According to HSE06 on r2SCAN geometries, the 90-degree Shockley partial in SiC [F-43m] (Burgers vector 1/6⟨112⟩, line along ⟨110⟩, glide plane (111), core structure: glide set, with the double-period reconstruction, dipole array with cores 15 Å apart) (remark: this method missed its lab check) has a highest occupied level relative to the bulk VBM, over both cores (bulk band gap 2.23 eV) of 0.55 eV and a lowest unoccupied level relative to the bulk VBM (over both cores, bulk band gap 2.23 eV) of 2.29 eV.